DFT-HSE06 gives the O_C defect in α-titanium aluminium carbide 312 (1/16 substitution) a density of states within about 0.4 eV of the Fermi level of 0.239 states/eV per atom.
BLYP predicts that the Pt_Pd defect in B2 MnPd in Pm3̄m, cubic (1/16 substitution) has a density of states within about 0.4 eV of the Fermi level of 0.679 states/eV per atom, a net spin moment of the cell of 0.000 μB and a largest spin moment on one atom of 3.701 μB.
HISS gives the HfTi₂SiC₄(112̄0) surface in P3m1, trigonal (8.4 Å slab) a computed smallest direct gap of 1.744 eV.
vdW-DF-cx gives the Ca₃Mg₄(101) surface in I4/mmm, tetragonal (11.1 Å slab) a computed band gap of 0.00 eV.
GLLB-SC gives the ordered Ga₀.₅Al₀.₅As₀.₅Sb₀.₅(010) surface in Pmc2₁, orthorhombic (21.6 Å slab) a computed smallest direct gap of 0.667 eV.
DFT-HSE06 predicts that Ti₂ZnN MAX phase has a density of states within about 0.2 eV of the Fermi level of 0.327 states/eV per atom.
DFT-r2SCAN predicts that ordered Ba₀.₇₅Sr₀.₂₅ in P6̄m2, hexagonal has a lattice constant a of 4.450 Å and a lattice constant c of 14.76 Å.
DFT-r2SCAN gives Ta₇VCr₂Rh₂ in Cm, monoclinic an energy of formation of -0.14 eV per atom.
HSE06@PBE predicts that the strontium sulphite(010) surface in P2₁/m, monoclinic (5.3 Å slab) has a computed band gap of 5.45 eV.
DFT-r2SCAN gives ordered Hf₀.₈Zr₀.₂Co in P4/mmm, tetragonal (remark: doubtful) a density of states within about 0.2 eV of the Fermi level of 0.460 states/eV per atom, a shear modulus (Hill average) of 80.07 GPa, a Young's modulus (Hill average) of 203.2 GPa, an elastic constant C11 of 256.8 GPa, an elastic constant C12 of 91.78 GPa and an elastic constant C13 of 89.25 GPa.
DFT-r2SCAN predicts that the Ge_Si defect in YCuSi in Pmmm, orthorhombic (1/8 substitution) has a lattice constant a of 3.899 Å, a lattice constant b of 4.072 Å, a lattice constant c of 7.072 Å, a mean distance from the doped site to its 3 nearest neighbours of 2.392 Å and a change in volume per atom of 0.435 %.
DFT-r2SCAN predicts that the Cs₃CoH₆(110) surface in Fm3̄m, cubic (6.2 Å slab) has an electron affinity of 0.77 eV.